DFT results

[DFT (PBEsol)] tetragonal CsKIn2Pb2 in P4mm, #99: K_0 = 16 GPa
[MACE-MPA-0 (machine-learned potential)] monoclinic In4NSb2As in Cm, #8: K_0 = 52 GPa
[DFT (PBEsol)] CaMoN2 in P63/mmc: K_0 = 238 GPa
[PET-OMAD-S (machine-learned potential)] orthorhombic ScGaAlN3 in Imm2, #44: K_0 = 219 GPa
[DFT (PBEsol)] tetragonal AuCu2In in P4/mmm, #123: K_0 = 137 GPa
[PET-MAD-S 1.6+D3(BJ) (machine-learned potential)] orthorhombic CsRbLi4As2 in Pmm2, #25: K_0 = 20 GPa
[DFT (PBEsol)] monoclinic SnSi3CGe3 in Pm, #6: K_0 = 81 GPa
[MACE-MPA-0 (machine-learned potential)] trigonal BaLaPt2Zn2 in P-3m1, #164: K_0 = 60 GPa
[DFT (PBEsol)] Ti4WCo3 in P4/mmm: K_0 = 195 GPa
[DFT (PBEsol)] orthorhombic Al5P3O3 in Pmm2, #25: K_0 = 82 GPa
[r2SCAN meta-GGA] D03 Mg3La: K_0 = 39 GPa
[HSE06 hybrid DFT] trigonal SnPb5Te6 in P-31m, #162: K_0 = 41 GPa